Computed values

Task: estimate the HISS + one-dimensional multiphonon theory with HSE06 coupling result for a Hᵢ-Oᵢ pair in monoclinic indium gallium zinc oxide (P2/m) (ordered cations, spin moment of 1 μB in the 0 charge state and 0 μB in the -1 charge state) (remark: one charge is never the lowest (negative U); the carrier changes its orbital on the way; one vibration describes it poorly; from an extrapolated curve; near or past the s-wave limit, so it only shows fast capture; such values missed their lab check badly, and real capture can be far faster).
Answer: σ_p (direct multiphonon, 300 K, q = -1) 8.9e-13 cm²

Task: estimate the HISS + one-dimensional multiphonon theory with HSE06 coupling result for N on C's site next to interstitial H in 4H-SiC (P63mc) (on the quasi-cubic site of C, net spin 0 μB at charge +2 and 1 μB at charge +1) (remark: it has rearranged away from the named sites; one charge is never the lowest (negative U); the pair isn't bound at some charges; one vibration describes it poorly; such values missed their lab check badly, and real capture can be far faster).
Answer: σ_p (direct multiphonon, 300 K, q = +1) 1.6e-19 cm²

Task: estimate the r2SCAN + one-dimensional multiphonon theory with HSE06 coupling result for Cu_Hf in monoclinic hafnium(IV) oxide (M_tot = 1 μ_B at q = -2, M_tot = 0 μ_B at q = -3) (remark: other routes probably dominate; such values missed their lab check badly, and real capture can be far faster).
Answer: direct non-radiative multiphonon capture cross-section for electrons at room temperature, defect initially in charge state -2 8.5e-22 cm²

Q: What does HISS + one-dimensional multiphonon theory with HSE06 coupling give for Agᵢ in β-trisilicon tetranitride (M_tot = 1 μ_B at q = 0, M_tot = 0 μ_B at q = -1) (remark: depends on where the coupling is taken; such values missed their lab check badly, and real capture can be far faster)?
A: The direct non-radiative multiphonon capture cross-section for electrons at room temperature, defect initially in charge state 0 is 1.2e-15 cm².

Q: What does HISS + one-dimensional multiphonon theory with HSE06 coupling give for Mo_Ga in gallium mononitride (M_tot = 0 μ_B at q = +3, M_tot = 1 μ_B at q = +2) (remark: other routes probably dominate; the repulsion is overstated; such values missed their lab check badly, and real capture can be far faster)?
A: The σ_p (direct multiphonon, 300 K, q = +2) is 3.5e-22 cm².